DFT results

Task: estimate the r²SCAN result for Zr2HfScAs4 in P2/m, monoclinic.
Answer: ρλ along the worst axis 15.7 ×10⁻¹⁶ Ω m²